Compound; Space group; Case; Functional; Remark; Result
ordered Mg0.25Hg0.5Zn0.25S; R3m; (11-20) slab, 10.1 Å slab; HSE; -; valence band maximum below the vacuum level 6.40 eV
V2TaNbO8; Cmm2; neutral Nb-on-V antisite (site 2 of 2), 24-atom cell, from the pure elements; GGA-PBEsol; -; E_f 0.12 eV
GeP; R-3m; sheet, 1 layer; MS1; doubtful: it includes the strain energy of another functional's geometry; heat of formation -0.01 eV atom⁻¹
InSbGeTe4; -; Cd_In in a sheet, 1 out of 4; GGA-PBEsol; doubtful; "total spin magnetic moment of the cell 0.162 μ_B; max. atomic spin moment ms 0.014 μ_B"
LaAuCu4; F-43m; V_La⁰, supercell size: 24 atoms, reference: pure elements; mBEEF; doubtful: it includes the strain energy of another functional's geometry; E_f 3.42 eV
VH4O2ICl; Cm; -; GGA-PBEsol; not the ground state; "mass density 3.197 g/cc; average nearest-neighbor distance ⟨dNN⟩ 1.429 Å; unit cell dimension a 7.556 Å; unit cell dimension b 9.106 Å; cell length c 3.822 Å; lattice parameter β (conventional cell) 100.0 degrees"
Bi3S4; R-3m; -; r²SCAN; doubtful: it includes the strain energy of another functional's geometry; heat of formation -0.31 eV atom⁻¹
HfTiSnS6; R3; 2D form, 1 monolayer; r2SCAN+D3(BJ); doubtful; CBM depth below vacuum 5.91 eV
NiAuAgIn2; P3m1; -; r²SCAN; -; heat of formation -0.07 eV atom⁻¹
TiPt7; I4/mmm; (100) slab, 9.7 Å slab; r²SCAN; -; density of electronic states g(E) within roughly 0.2 eV on either side of the Fermi level 0.787 states/eV per atom
cubic SrNiO3; -; -; r²SCAN; -; unit cell dimension a 3.804 Å
Zr2IrCo3; R-3m; V_Zr⁰, calculated in a cell of 24 atoms; GGA-PBEsol; -; "mean outward NN displacement Δr around the defect -0.052 Å; maximum change in position of a host atom 0.568 Å"
BaSrTiSnO6; F-43m; -; r²SCAN; -; highest zone-center phonon frequency of the computed cell 795.6 cm⁻¹
TiSiC2; Pmc2_1; -; GGA-PBEsol; -; V/N 11.0 Å^3/atom
PbSnSTe; P21/m; (010) surface, 4.3 Å film; HSE; -; theoretical Eg 1.81 eV
Ba2ThS6; P42/nmc; (100) surface, 8.2 Å film; HISS; -; valence band maximum below the vacuum level 5.12 eV
CuB2C8N8; -; 2D form; r2SCAN+D4; doubtful; theoretical largest spacing between adjacent energy levels near the Fermi level 2.822 eV
SrCuCrS3; P2_1/m; F_S (next to 3 Cr), 16.7% F doping; TM; -; "total spin magnetic moment of the cell 7 μ_B; max. atomic spin moment ms 3.396 μ_B"
Sn2Ge5Si; Pmm2; neutral Si-on-Ge antisite (site 3 of 5), 32-atom cell; HSE; -; "theoretical largest spacing between adjacent energy levels near the Fermi level 0.266 eV; theoretical HOMO-LUMO energy gap ΔEHL 0.266 eV"
BaMg2Zn2Ge2; R-3m; (11-20) surface, 11.2 Å film; r²SCAN; -; surface energy γ 0.56 J/m²
Ir2AuZn3; P4/mmm; (101) surface, 11.6 Å film; optPBE-vdW; doubtful: it includes the strain energy of another functional's geometry; surface energy γ 1.74 J/m²
ordered Sn0.5Ge0.5Se0.5S0.5; Pc; -; r2SCAN+rVV10; -; "directional harmonic mean hole mass ⟨1/mh*⟩⁻¹ 0.833 mₑ; ΔE_mix vs. P21/c SnGeS2 and P21/c SnGeSe2 5.728 meV/atom"
Ag2SnTe3; Cmc21; (110) surface, 6.7 Å film; r²SCAN; -; surface energy γ 0.25 J/m²
Ti2Nb2C3N; R-3m; Pb_Ti, 1 out of 8; GGA-PBEsol; -; density of electronic states g(E) within roughly 0.4 eV on either side of the Fermi level 0.372 states/eV per atom
CaBiSbO4; C2/m; -; GW (G0W0@HSE06); -; theoretical Eg 3.51 eV
Sc2NiIn2Sn4; Cmmm; (100) slab, 8.5 Å slab; SG4; doubtful: it includes the strain energy of another functional's geometry; surface energy γ 1.09 J/m²
HfTiSnSe3S3; Cm; -; r2SCAN+D3(BJ); doubtful; electron effective mass 0.69 mₑ
TiN; -; -; MN15-L; -; density of electronic states g(E) within roughly 0.4 eV on either side of the Fermi level 0.367 states/eV per atom
RhNi; I4_1/amd; (100) slab, 9.0 Å slab; GGA-PBEsol; -; density of electronic states g(E) within roughly 0.2 eV on either side of the Fermi level 1.897 states/eV per atom
Pt4Pd3; Immm; (100) slab, 4.1 Å slab; EAM (force field); -; surface energy γ 2.36 J/m²
YSc2N3; P-3m1; V_N⁰ (next to 6 Sc), calculated in a cell of 24 atoms; r²SCAN; -; "mean outward NN displacement Δr around the defect 0.073 Å; maximum change in position of a host atom 0.073 Å"
Ti4VAl2C3; R-3m; Cl substituting for C (next to 3 Ti and 3 V), 1 in 12; r²SCAN; -; "unit cell dimension a 3.064 Å; cell length c 48.20 Å; mean dopant–neighbour distance over the 6 closest atoms 2.306 Å; change in average atomic volume 2.178 %"